formula, space group, system, method, remark, result
L12 HfAl3(111) surface, -, t_film = 11.7 Å, r2SCAN, -, density of electronic states g(E) within roughly 0.2 eV on either side of the Fermi level 0.282 states/eV per atom
In3Ga4As7 (indium gallium arsenide), #8, "neutral Ga on the In site (GaIn) (site 2 of 3), periodic cell with 42 atoms", PBE, -, mean outward NN displacement Δr around the defect -0.135 angstrom; maximum change in position of a host atom 0.155 angstrom
MgZnGe2O6, #146, -, rigid-ion Morse (force field), -, elastic constant C44 59.92 GPa; Poisson's ratio (Voigt–Reuss–Hill average) 0.295; v_L (polycrystal) 7.431 km/s; transverse wave speed c_T in a polycrystalline solid 4.004 km/s; θ_D^el 621.2 K
ordered Cd0.5Zn0.5Te, #160, "neutral Cd on the Te site (CdTe) (next to 3 Cd and 1 Zn), pure-element reservoirs, 28-atom supercell", PBE+D3(BJ), doubtful: it includes the strain energy of another functional's geometry, defect formation enthalpy ΔH_f 3.06 eV
ordered Zr0.75Ti0.25O2, #21, -, rigid-ion Morse (force field), -, incompressibility 195 GPa
InCu3O2, R-3m, "Mn substituting for In, 1 in 4", PBE, -, cell length a 5.994 angstrom; length of lattice vector c 9.111 angstrom; average bond length at the dopant site (2 nearest neighbors) 1.911 angstrom; atomic volume change ΔΩ/Ω_0 -5.308 %
ordered WGe0.5Si1.5(010) surface, #38, t_film = 9.1 Å, PBEsol, -, density of electronic states g(E) within roughly 0.2 eV on either side of the Fermi level 0.532 states/eV per atom
PdSe2 (palladium selenide), #205, "(010) surface plane, t_film = 12.5 Å", PBE, -, E_surf 0.22 J/m²